Calculated properties

GGA-PBEsol predicts that substitutional europium on the barium site (Eu$_{\mathrm{Ba}}$) in barium disilicide (space group P4$_{3}$32, no. 212) (1 out of 8) has a substitution energy of 0.0 eV.
r²SCAN+D3(BJ)-ATM predicts that Sc$_{7}$BCl$_{12}$ (space group R$\bar{3}$, no. 148) has a DOS within ~0.4 eV of E$_{F}$ of 0.441 states/eV per atom.
r²SCAN predicts that the (101) facet of Pt$_{4}$PdZn$_{5}$ (space group P4/mmm, no. 123) (11.2 Å thick) has an E$_{vac}$ − E$_{F}$ of 4.3 eV.
BLYP predicts that a (10-10) film of Fe3Sn (about 9 Å thick) has a DOS within ~0.2 eV of E$_{F}$ of 0.752 states/eV per atom, a DOS spin polarization near E$_{F}$ of -21.17 % and a largest atomic spin magnetic moment of 2.537 Bohr magnetons.
HSE12s predicts that the (11$\bar{2}$0) facet of CdHg$_{4}$Se$_{2}$Te$_{3}$ (space group R3m, no. 160) (4.5 Å thick) has an electron affinity χ of 3.7 eV.
GGA-PBEsol predicts that a neutral manganese vacancy (V$_{\mathrm{Mn}}$) (site 1 of 2) in YMnGeO$_{5}$ (space group P$\bar{1}$, no. 2) (supercell of 32 atoms) has a M$_{tot}$ per cell of 3 Bohr magnetons and a largest atomic spin magnetic moment of 2.334 Bohr magnetons.
GGA-PBEsol predicts that a (100) film of CuAsSe2 (about 8 Å thick (on the ordered crystal's own axes), with P for the outermost As) has an electron affinity χ of 4.7 eV.
PET-OMat-S (machine-learned potential) predicts that a neutral Sb interstitial in Ba2AuSb (space group P4/mmm) (32-atom cell, from the pure elements) (remark: doubtful) has a formation energy E$_{f}$ of 0.3 eV.
HSE predicts that substitutional cobalt on the tantalum site (Co$_{\mathrm{Ta}}$) in wolframite indium tantalate (space group P2/c, no. 13) (1 out of 4) has a substitution energy of 9.9 eV.
r²SCAN+SOC gives Pt$_{2}$Co$_{3}$Ni$_{2}$Al$_{7}$ (space group P2/m, no. 10) a DOS within ~0.4 eV of E$_{F}$ of 0.273 states/eV per atom, a largest atomic spin magnetic moment of 1.183 Bohr magnetons and a largest magnitude of the atomic orbital moment μ$_{L}$ of 0.032 Bohr magnetons.
BEEF-vdW gives Ni substituting for Zn in CaZnIn (space group P31m) (1 in 9) (remark: doubtful: it includes the strain energy of another functional's geometry) a substitution energy of 0.3 eV.
BLYP gives the (001) facet of Co$_{3}$Si (space group Cmcm, no. 63) (10.9 Å thick) an E$_{vac}$ − E$_{F}$ of 4.3 eV.
LDA+U predicts that Mg$_{2}$FeO$_{4}$ (space group I4$_{1}$/amd, no. 141) has a DOS within ~0.4 eV of E$_{F}$ of 0.460 states/eV per atom, a DOS spin polarization near E$_{F}$ of 96.23 % and a largest atomic spin magnetic moment of 3.963 Bohr magnetons.
HSE gives a neutral copper vacancy (V$_{\mathrm{Cu}}$) (7-fold site) in MgCuAs (space group P3m1, no. 156) (54-atom cell, chemical potentials of the pure elements) (remark: doubtful: it includes the strain energy of another functional's geometry) a formation energy E$_{f}$ of -0.3 eV.
GGA-PBEsol predicts that BeSb$_{2}$ (space group C2/c, no. 15) has a polycrystalline shear modulus in the Voigt-Reuss-Hill approximation of 33.90 GPa, a VRH Young's modulus of 84.63 GPa and a polycrystalline Poisson's ratio ν (Hill average) of 0.248.
mTASK predicts that the (100) facet of LaRuFeP$_{2}$ (space group I$\bar{4}$m2, no. 119) (9.8 Å thick) has a DOS within ~0.2 eV of E$_{F}$ of 0.543 states/eV per atom.
DFT-LDA gives substitutional cadmium on the aluminum site (Cd$_{\mathrm{Al}}$) in Mo$_{3}$Al$_{2}$C (space group P4$_{1}$32, no. 213) (1 out of 8) (remark: doubtful: it includes the strain energy of another functional's geometry) a substitution energy of 0.9 eV.
HSE predicts that In$_{2}$GaPAs$_{2}$ (space group P3m1, no. 156) has a computed largest spacing between adjacent energy levels near the Fermi level of 0.498 eV and a computed gap between the highest occupied and lowest unoccupied levels of 0.498 eV.
GGA-PBEsol predicts that a neutral V vacancy in SrAlVO5 (space group C2/c) (32-atom cell, from the pure elements) has a formation energy E$_{f}$ of 12.3 eV.
PET-OMAD-S (machine-learned potential) gives V substituting for Ti (next to 8 Al and 4 Ti) in Ti3InAl2 (space group P4/mmm) (1 in 12) a substitution energy of 0.6 eV.
GGA-PBEsol gives the (010) facet of strontium metavanadate (space group C2/m, no. 12) (5.4 Å thick) a surface energy γ of 0.5 J/m^2.
mBEEF gives Na2H4InO4Cl (space group P4/nmm) a formation enthalpy of -1.5 eV per atom.
HSEsol predicts that the (10$\bar{1}$1) facet of PtAg (space group R$\bar{3}$m, no. 166) (9.6 Å thick) (remark: doubtful: it includes the strain energy of another functional's geometry) has a surface energy γ of 1.5 J/m^2.
HSE gives the (010) facet of Sc$_{3}$Cu (space group Immm, no. 71) (9.5 Å thick) a DOS within ~0.2 eV of E$_{F}$ of 1.111 states/eV per atom.
GGA-PBEsol gives CaCoNiGe$_{2}$ (space group I$\bar{4}$m2, no. 119) (remark: without LO-TO splitting) a highest-frequency Γ mode without LO–TO splitting of 280 1/cm.
HSE predicts that the (100) facet of Be$_{2}$HgZn$_{3}$S$_{6}$ (space group C2, no. 5) (5.6 Å thick) has a computed electronic band gap of 3.3 eV.
vdW-DF3-opt1 gives substitutional silicon on the indium site (Si$_{\mathrm{In}}$) in Y$_{2}$Sc$_{3}$InN$_{6}$ (space group Pmmm, no. 47) (1 out of 4) (remark: doubtful: it includes the strain energy of another functional's geometry) a substitution energy of -0.7 eV.
r²SCAN gives a 2D form of Cr$_{2}$PdTe$_{6}$ (space group P$\bar{3}$1m, no. 162) (2-layer slab) a DOS within ~0.2 eV of E$_{F}$ of 0.357 states/eV per atom, a DOS spin polarization near E$_{F}$ of 14.32 % and a largest atomic spin magnetic moment of 3.078 Bohr magnetons.
r²SCAN gives a neutral ruthenium-on-cobalt antisite defect (Ru$_{\mathrm{Co}}$) in CrRu$_{2}$Co (space group P4/mmm, no. 123) (32-atom cell, chemical potentials of the pure elements) (remark: doubtful) a formation energy E$_{f}$ of 0.0 eV.
HSE predicts that the (110) facet of La$_{2}$AsSb (space group P4/mmm, no. 123) (15.7 Å thick) has an E$_{vac}$ − E$_{F}$ of 4.0 eV.
LC-ωPBE predicts that P substituting for N (site 2 of 2) in Ti4InN3 (space group P63/mmc) (4.17% P) (remark: doubtful) has a computed largest spacing between adjacent energy levels near the Fermi level of 3.008 eV and a computed gap between the highest occupied and lowest unoccupied levels of 3.008 eV.
GGA-PBEsol gives the (100) facet of potassium borohydride (space group P4$_{2}$/nmc, no. 137) (9.3 Å thick) an electron affinity χ of 1.1 eV.